Computed values

Task: estimate the r²SCAN+U result for MgMnO4 (space group C222_1).
Answer: nearest-neighbour Mn–O distance 1.61 angstrom and nearest-neighbour Mg–O distance 2.07 angstrom

Q: What does HSE06 + SOC give for electrons in orthorhombic LaGaO3 (space group Pnma)?
A: The maximum power factor per unit relaxation time (PF/τ) at 300 K is 3.7 ×10¹⁰ W/(m K² s), the maximum power factor per unit relaxation time (PF/τ) at 600 K is 9.1 ×10¹⁰ W/(m K² s) and the maximum power factor per unit relaxation time (PF/τ) at 900 K is 23 ×10¹⁰ W/(m K² s).

Q: What does HSE06 + SOC give for conduction electrons in ISbSe (space group Pnma)?
A: The absolute Seebeck coefficient S(T = 600 K) at doping level N = 1e+18 cm⁻³ is -583 μV K⁻¹, the absolute Seebeck coefficient S(T = 600 K) at doping level N = 1e+19 cm⁻³ is -385 μV K⁻¹, the absolute Seebeck coefficient S(T = 600 K) at doping level N = 1e+20 cm⁻³ is -194 μV K⁻¹ and the absolute Seebeck coefficient S(T = 600 K) at doping level N = 1e+21 cm⁻³ is -42 μV K⁻¹.

Task: estimate the r²SCAN result for BeCdSe2 (space group I-42d).
Answer: E_f -0.82 eV atom⁻¹

Q: What does r²SCAN and HSE06 give for BiGdO3 (space group R-3)?
A: The low-frequency dielectric constant is 26.7.

Task: estimate the r²SCAN result for CaMnSe2 (space group R-3m).
Answer: mean on-site force constant Φii of Ca 81 N/m, mean on-site force constant Φii of Mn 46 N/m and mean on-site force constant Φii of Se 84 N/m

Task: estimate the r²SCAN result for Bi7O18Ta3 (space group P1).
Answer: effective e33 along the optimum direction 0.87 C m⁻², max. longitudinal piezo coefficient d 11.7 pC/N, maximum shear piezoelectric charge constant 26.4 pC/N, maximum longitudinal piezoelectric voltage coefficient 19.4 mV m/N, highest thickness coupling coefficient k_t² 0.4 % and largest thin-film piezoelectric coefficient e31,f 1.46 C m⁻²

Q: What does HSE06 + SOC give for conduction electrons in C18H12N6O4Zn (space group C2) (remark: The electrons are so heavy that they may hop rather than move in bands, which the calculation assumes)?
A: The absolute Seebeck coefficient S(T = 300 K) at doping level N = 1e+18 cm⁻³ is -697 μV K⁻¹, the absolute Seebeck coefficient S(T = 300 K) at doping level N = 1e+19 cm⁻³ is -499 μV K⁻¹, the absolute Seebeck coefficient S(T = 300 K) at doping level N = 1e+20 cm⁻³ is -301 μV K⁻¹ and the absolute Seebeck coefficient S(T = 300 K) at doping level N = 1e+21 cm⁻³ is -100 μV K⁻¹.